Simulation summary

## germanium-I, Mn_i, at the measured lattice, charge +2, spin 5/2, about Td symmetry, nucleus: Mn with 10 Ge at 2.57 to 2.88 Å, part of the defect and with the most spin
DFT-HSE06 results
remark: transition-metal guests' couplings missed their lab check; the orbital term is left out, and may be large
principal ⁵⁵Mn hyperfine value (smallest in size): -89.0 MHz
principal ⁵⁵Mn hyperfine value (middle in size): -89.0 MHz
principal ⁵⁵Mn hyperfine value (largest in size): -89.0 MHz
core-polarization part of the isotropic ⁵⁵Mn hyperfine coupling: -215 MHz

## baddeleyite (zirconium oxide), Mn_Zr, charge -2, spin 5/2, about C1 symmetry, nucleus: Mn with 7 O at 2.09 to 2.45 Å, part of the defect and with the most spin
DFT-HSE06 results
remark: transition-metal guests' couplings missed their lab check; the orbital term is left out, and may be large
principal ⁵⁵Mn hyperfine value (smallest in size): -167 MHz
principal ⁵⁵Mn hyperfine value (middle in size): -167 MHz
principal ⁵⁵Mn hyperfine value (largest in size): -169 MHz
core-polarization part of the isotropic ⁵⁵Mn hyperfine coupling: -240 MHz